DFT results

At the B3LYP+SOC level, MgB2SeS3 (Cm) (remark: doubtful: it includes the strain energy of another functional's geometry) shows an alloy formation enthalpy from the I4/m parent compounds MgB2S4 and MgB2Se4 of 3.999 meV per atom. According to HSE06, MgB2Se2S2 (Cm) (remark: doubtful: it includes the strain energy of another functional's geometry) has an alloy formation enthalpy from the I4/m parent compounds MgB2S4 and MgB2Se4 of 6.564 meV per atom.